Simulation summary

Compound & Symmetry & Case & Theory & Remark & Result \\
\hline
orthorhombic nickel monosilicide & Pnma, no. 62 & silicon atoms randomly occupying nickel lattice sites, Ni-site fraction 6%, overall site fraction 3.1/100 & DFT-PBEsol & a cell changed shape, which a film might not allow & N(E$_F$) 0.33 states/(eV atom) \\
tetragonal niobium arsenide & I4$_1$md, no. 109 & freestanding 1.18-nm-thick (001)-oriented thin film, thickness: 8 atomic layers, termination: asymmetric (Nb on top), adsorbate: Cl (ordered, top side only), coverage: 8.3 atoms/nm² & DFT-r2SCAN & - & Fermi-level DOS normalized per conductor atom 0.420 states/(eV atom) \\
Co & P63/mmc & free-standing 1.27 nm diameter [2-1-10] nanowire, 30 atoms per repeat & RPBE on rescaled PBEsol geometries & - & N(E$_F$) 1.06 states/(eV atom) \\
cubic ruthenium aluminide & Pm-3m, no. 221 & freestanding NW (wire axis ∥ [100], D = 0.48 nm), Al$_2$Ru$_2$ per period, 4 atoms in total & PBEsol + non-self-consistent spin-orbit coupling on rescaled r2SCAN geometries & - & N(E$_F$) 0.829 states/(eV atom) \\
cubic ruthenium monosilicide & Pm-3m, no. 221 & freestanding NW (wire axis ∥ [111], D = 0.43 nm), Ru$_3$Si$_3$ per period, 6 atoms in total & PBEsol on rescaled r2SCAN geometries & - & N(E$_F$) 0.869 states/(eV atom) \\
tetragonal molybdenum disilicide & I4/mmm, no. 139 & freestanding NW (wire axis ∥ [110], D = 1.26 nm), Mo$_{14}$Si$_{28}$ per period, 42 atoms in total & PBEsol on rescaled r2SCAN geometries & functionals differ widely on its moments; its moments gain little, and may vanish with more k-points & N(E$_F$) 0.716 states/(eV atom) \\
CaSi & Cmcm & randomly placed Si vacancies, 6.2 per 100 lattice sites, or 12% of the Si sites & DFT-PBEsol & - & N(E$_F$) 0.47 states/(eV atom) \\
cubic hafnium nitride & Fm-3m, no. 225 & tantalum atoms randomly occupying hafnium lattice sites, Hf-site fraction 6%, overall site fraction 2.9/100 & DFT-PBEsol & - & N(E$_F$) 0.28 states/(eV atom) \\
cubic scandium trialuminide & Pm-3m, no. 221 & freestanding 0.61-nm-thick (100)-oriented thin film, 3 atomic layers, symmetric Al termination & DFT-r2SCAN & - & N(E$_F$) 0.575 states/(eV atom) \\
cubic molybdenum & Im-3m, no. 229 & freestanding 0.22-nm-thick (110)-oriented thin film, thickness of 1 atomic plane & PBEsol on rescaled r2SCAN geometries & the relaxation wasn't fully converged; functionals differ widely on its moments & N(E$_F$) 2.09 states/(eV atom) \\
tetragonal tungsten disilicide & I4/mmm, no. 139 & freestanding NW (wire axis ∥ [100], D = 1.65 nm), W$_{17}$Si$_{34}$ per period, 51 atoms in total & DFT-r2SCAN & magnetic here, unlike the bulk, perhaps spuriously; functionals differ widely on its moments & N(E$_F$) 0.385 states/(eV atom) \\
orthorhombic titanium disilicide & Fddd, no. 70 & freestanding NW (wire axis ∥ [010], D = 0.95 nm), bulk lattice parameters ordered a < b < c, periodic unit Ti$_{14}$Si$_{28}$ with 42 atoms & RPBE on rescaled r2SCAN geometries & partly reconstructed from the ideal cut & N(E$_F$) 0.565 states/(eV atom) \\
AuAl$_2$ with an amorphous structure & - & generated by melt quenching & r2SCAN on PBEsol geometries & a learned potential made the glass & electronic density of states at the Fermi energy 0.29 states/(eV atom); energy above the Fm-3m crystal 0.264 eV/atom \\
cubic nickel monoaluminide & Pm-3m, no. 221 & freestanding 0.72-nm-thick (100)-oriented thin film, 5 atomic layers, Al-terminated on both sides, ordered N adlayer of 6.1 atoms/nm² on the top surface & PBEsol on rescaled r2SCAN geometries & - & Fermi-level DOS normalized per conductor atom 0.599 states/(eV atom) \\
Ir & Fm-3m & free-standing 1.78 nm thick (111) film, 8 atomic layers & PBEsol + non-self-consistent spin-orbit coupling on rescaled r2SCAN geometries & - & N(E$_F$) 1.02 states/(eV atom) \\
Rh & Fm-3m & free-standing 3.04 nm thick (100) film, 16 atomic layers & PBEsol on rescaled r2SCAN geometries & - & N(E$_F$) 1.36 states/(eV atom) \\
hexagonal ruthenium & P6$_3$/mmc, no. 194 & freestanding 1.41-nm-thick (10-10)-oriented thin film, 12 atomic planes, both surfaces ending in Ru 0.78 Å above the adjacent plane as cut & RPBE on rescaled r2SCAN geometries & functionals differ widely on its moments & N(E$_F$) 1.27 states/(eV atom) \\
Ni$_2$Si with an amorphous structure & - & generated by melt quenching & r2SCAN on PBEsol geometries & a learned potential made the glass & electronic density of states at the Fermi energy 0.48 states/(eV atom); energy above the Pnma crystal 0.140 eV/atom \\
cubic aluminum & Fm-3m, no. 225 & phosphorus atoms randomly occupying aluminum lattice sites, N$_{defects}$/N$_{sites}$ = 5.8/100 & DFT-PBEsol & - & N(E$_F$) 0.39 states/(eV atom) \\
hexagonal molybdenum phosphide & P-6m2, no. 187 & freestanding 1.12-nm-thick (10-10)-oriented thin film, thickness: 8 atomic layers, surfaces: nonequivalent, top termination: P & RPBE on rescaled r2SCAN geometries & - & N(E$_F$) 0.749 states/(eV atom) \\
cubic tantalum nitride & Fm-3m, no. 225 & carbon atoms randomly occupying nitrogen lattice sites, N-site fraction 24%, overall site fraction 12.0/100 & LDA on PBEsol geometries & the perfect host distorts too & N(E$_F$) 0.32 states/(eV atom) \\
hexagonal tantalum disilicide & P6$_2$22, no. 180 & randomly distributed Si vacancies, Si-site fraction 9%, overall site fraction 5.8/100 & r2SCAN on PBEsol geometries & - & N(E$_F$) 0.31 states/(eV atom) \\
hexagonal osmium & P6$_3$/mmc, no. 194 & freestanding NW (wire axis ∥ [2-1-10], D = 0.96 nm), 14-atom repeat unit & PBEsol on rescaled r2SCAN geometries & functionals differ widely on its moments & N(E$_F$) 1.17 states/(eV atom) \\
tetragonal copper dialuminide & I4/mcm, no. 140 & freestanding NW (wire axis ∥ [110], D = 0.49 nm), Al$_7$Cu$_4$ per period, 11 atoms in total & DFT-r2SCAN & partly reconstructed from the ideal cut & N(E$_F$) 0.194 states/(eV atom) \\
cubic tantalum & Im-3m, no. 229 & freestanding 0.66-nm-thick (100)-oriented thin film, 4-layer slab & DFT-r2SCAN & - & N(E$_F$) 0.788 states/(eV atom) \\
Nb & Im-3m & free-standing 1.06 nm diameter [100] nanowire, 16 atoms per repeat & PBEsol on rescaled r2SCAN geometries & run without spin, though it may be magnetic & N(E$_F$) 1.39 states/(eV atom) \\
trigonal Al$_3$Ni$_2$ & P-3m1, no. 164 & random distribution of interstitial oxygen, c = 6.0/100 per lattice site, initialized at the position found in a DFT site search & r2SCAN on PBEsol geometries & the interstitials may not be on their most stable site; many interstitials left their starting site; not fully relaxed & N(E$_F$) 0.23 states/(eV atom) \\
cubic AlPt & P2$_1$3, no. 198 & freestanding NW (wire axis ∥ [100], D = 1.58 nm), Al$_{33}$Pt$_{33}$ per period, 66 atoms in total & DFT-r2SCAN & - & N(E$_F$) 0.260 states/(eV atom) \\
tetragonal titanium aluminide & P4/mmm, no. 123 & freestanding 0.69-nm-thick (111)-oriented thin film, orientation relative to the four-atom cell axes, thickness of 3 atomic planes & PBEsol on rescaled r2SCAN geometries & functionals differ widely on its moments; another spin state competes & N(E$_F$) 1.20 states/(eV atom) \\
cubic cobalt aluminide & Pm-3m, no. 221 & freestanding NW (wire axis ∥ [111], D = 1.06 nm), Al$_{19}$Co$_{19}$ per period, 38 atoms in total & RPBE on rescaled PBEsol geometries & - & N(E$_F$) 0.694 states/(eV atom) \\
RhAl & Pm-3m & free-standing 1.52 nm diameter [110] nanowire, 58 atoms per repeat, as Al29Rh29 & RPBE on rescaled r2SCAN geometries & its moments gain little, and may vanish with more k-points & N(E$_F$) 0.386 states/(eV atom) \\
IrSi & Pnma & randomly placed Ir vacancies, 3.0 per 100 lattice sites, or 6% of the Ir sites & DFT-PBEsol & - & N(E$_F$) 0.33 states/(eV atom) \\